With HSE06 at r2SCAN's lattice, we obtain for a complex of F at an interstitial site and H at an interstitial site in m-zirconium dioxide (charge state 0, C1 symmetry) (remark: the structure may be metastable in r2SCAN) a H-O bond distance at the defect site of 0.967 Å, a H···O distance from the defect H atom to the nearest acceptor it points toward of 1.843 Å and a minimum F-Zr bond distance at the defect site of 2.120 Å.
Calculations on a Cl atom (bonded to 3 Ir of the surface) of reacted SiHCl3 (split into Cl2Si (on Ir), H (on Ir) and Cl (on Ir)) on pristine Ir(111) (adsorption density 0.98 nm⁻²) with RPBE ΔSCF on r2SCAN+rVV10 geometries (remark: not checked against measurements; other products may be lower) yield a Cl 2p3/2 binding energy shift relative to Cl bonded to Si in gas-phase SiHCl3 (work function of the adsorbate-free surface added) of -2.30 eV.